Simulation summary

Crystal, Symmetry, System, observed, Functional, Result
W2MoSi6, C222, +1.2% biaxial strain in the (100) plane, -, PBEsol, cell parameter a 4.547 Å; b lattice parameter 8.025 Å; lattice constant c 6.669 Å; D_calc 8.627 g/cc; mean distance to the closest neighbouring atom 2.577 Å; shortest Si nearest-neighbour distance 2.570 Å
elemental iron, No. 139, -0.5% biaxial strain in the (001) plane, "unstrained Fe (bcc, Im-3m): density 7.874 g/cm³ (293 K)", PBE, cell parameter a 2.418 Å; lattice constant c 3.716 Å; D_calc 8.534 g/cc; mean distance to the closest neighbouring atom 2.418 Å; shortest Fe nearest-neighbour distance 2.418 Å; longest Fe bond length in the first coordination shell 2.525 Å
CaMgMn, Pnma, -, -, PBE, cell parameter a 7.442 Å; b lattice parameter 4.637 Å; lattice constant c 8.814 Å
N3 Sc2 Y1, No. 164, -, -, PBE, cell parameter a 3.288 Å; lattice constant c 8.047 Å; D_calc 4.868 g/cc; mean distance to the closest neighbouring atom 2.309 Å
LiSbS2, Pmmm, -, -, PBEsol, cell parameter a 3.489 Å; b lattice parameter 3.603 Å; lattice constant c 6.992 Å; D_calc 3.643 g/cc; mean distance to the closest neighbouring atom 2.447 Å; shortest Li nearest-neighbour distance 2.404 Å
B1 Eu5 Ge3, No. 193, -, -, PBE+U, cell parameter a 9.306 Å; lattice constant c 6.763 Å
Co1 Ni1 Pt1 W1, No. 47, +1.6% biaxial strain in the (001) plane, -, PBEsol, cell parameter a 3.581 Å; b lattice parameter 3.777 Å; lattice constant c 3.798 Å; D_calc 16.05 g/cc; mean distance to the closest neighbouring atom 2.603 Å; shortest W nearest-neighbour distance 2.603 Å
lanthanum orthoniobate, No. 115, at 6 GPa, "LaNbO4 (monoclinic, C2/c) at ambient pressure: density 5.906 g/cm³ (powder, X-ray density, XRD unit cell)", PBEsol, cell parameter a 3.568 Å; lattice constant c 5.617 Å; D_calc 6.870 g/cc; mean distance to the closest neighbouring atom 2.143 Å; average distance from the La site to its 4 nearest neighbors 2.270 Å
fluorite-type Al2Cu, Fm-3m, -, "Al2Cu (θ, I4/mcm): density 4.27 g/cm³", PBEsol, cell parameter a 5.729 Å; D_calc 4.150 g/cc; mean distance to the closest neighbouring atom 2.481 Å; shortest Al nearest-neighbour distance 2.481 Å; longest Al bond length in the first coordination shell 2.481 Å
Hf2 O8 V1 W1, No. 12, -2% biaxial strain in the (001) plane, -, PBE, cell parameter a 9.413 Å; b lattice parameter 6.143 Å; lattice constant c 4.919 Å; D_calc 8.404 g/cc; mean distance to the closest neighbouring atom 1.997 Å; shortest W nearest-neighbour distance 1.950 Å
Mo1 Ta1 Ti1 W1, No. 35, -, -, LDA, cell parameter a 3.167 Å; b lattice parameter 4.519 Å; lattice constant c 8.761 Å; D_calc 13.47 g/cc; mean distance to the closest neighbouring atom 2.675 Å; shortest Ta nearest-neighbour distance 2.728 Å
CuInPCl, I212121, +2% biaxial strain in the (001) plane, -, PBEsol, cell parameter a 5.794 Å; b lattice parameter 6.062 Å; D_calc 4.451 g/cc; mean distance to the closest neighbouring atom 2.353 Å; shortest P nearest-neighbour distance 2.212 Å; longest P bond length in the first coordination shell 2.484 Å
As1 Ga2 In1 N2, No. 156, -, -, PBEsol, cell parameter a 3.547 Å; lattice constant c 8.942 Å; D_calc 6.087 g/cc; mean distance to the closest neighbouring atom 2.096 Å; shortest In nearest-neighbour distance 2.171 Å; longest In bond length in the first coordination shell 2.182 Å
O6 Sn1 Sr2 Ti1, No. 123, at 4 GPa, -, LDA, cell parameter a 5.535 Å; lattice constant c 3.930 Å; D_calc 6.038 g/cc; mean distance to the closest neighbouring atom 2.096 Å; shortest O nearest-neighbour distance 1.907 Å; longest O bond length in the first coordination shell 2.007 Å
Ba2 Fe1 O5 Sc1, No. 74, -, -, PBE+U, cell parameter a 5.960 Å; b lattice parameter 15.70 Å; lattice constant c 6.076 Å
MnNi3C3, Pnma, -, -, PBE, cell parameter a 15.00 Å; b lattice parameter 2.542 Å; lattice constant c 7.017 Å
cubic perovskite barium metatitanate, -, -, "a = 3.996 Å (cubic perovskite), density 6.017 g/cm³ (cubic, above 393 K)", PBEsol, cell parameter a 3.972 Å; D_calc 6.179 g/cc; mean distance to the closest neighbouring atom 2.151 Å; shortest Ba nearest-neighbour distance 2.809 Å; longest Ba bond length in the first coordination shell 2.809 Å
A15 vanadium-gallium, -, -, "a = 4.821 Å (SiCr3 type), density 6.6 g/cm³ (A15 (Cr3Si type))", PBE, cell parameter a 4.787 Å; D_calc 6.738 g/cc; mean distance to the closest neighbouring atom 2.464 Å; shortest V nearest-neighbour distance 2.393 Å; longest V bond length in the first coordination shell 2.931 Å
Al6 Ga1, No. 12, -, -, PBEsol, cell parameter a 9.419 Å; b lattice parameter 2.857 Å; lattice constant c 8.530 Å; D_calc 3.367 g/cc; mean distance to the closest neighbouring atom 2.834 Å; conventional unit-cell parameter β 95.49 °
N3 Nb1 Ta2, No. 25, +1% uniaxial strain along [010], -, PBEsol, cell parameter a 2.888 Å; b lattice parameter 9.072 Å; lattice constant c 5.167 Å; D_calc 12.19 g/cc; mean distance to the closest neighbouring atom 2.074 Å; shortest Ta nearest-neighbour distance 2.025 Å
MoGeSi, P21/m, +1% uniaxial strain along [100], -, PBE, cell parameter a 6.302 Å; b lattice parameter 3.400 Å; lattice constant c 8.531 Å; D_calc 7.146 g/cc; mean distance to the closest neighbouring atom 2.557 Å; shortest Ge nearest-neighbour distance 2.525 Å
Ir1 Pd1 Pt2 Si4, No. 6, -, -, PBEsol, cell parameter a 5.485 Å; b lattice parameter 3.551 Å; lattice constant c 5.984 Å; D_calc 11.41 g/cc; mean distance to the closest neighbouring atom 2.408 Å; conventional unit-cell parameter β 90.20 °
SnGe3O8, Immm, +1.2% uniaxial strain along [010], -, PBEsol, cell parameter a 5.920 Å; b lattice parameter 6.421 Å; lattice constant c 6.454 Å; D_calc 6.289 g/cc; mean distance to the closest neighbouring atom 1.905 Å; shortest O nearest-neighbour distance 1.883 Å
pyrophanite (MnTiO3), R-3, +1% uniaxial strain along [0001], "unstrained MnTiO3 (pyrophanite, R-3): density 4.54 g/cm³ (specific gravity of mineral); unstrained MnTiO3 (pyrophanite, ilmenite type, R-3): a = 5.155, c = 14.18 Å (298 K, X-ray diffraction)", PBEsol, cell parameter a 5.076 Å; lattice constant c 14.28 Å; D_calc 4.716 g/cc; mean distance to the closest neighbouring atom 1.926 Å; shortest Mn nearest-neighbour distance 2.070 Å; longest Mn bond length in the first coordination shell 2.218 Å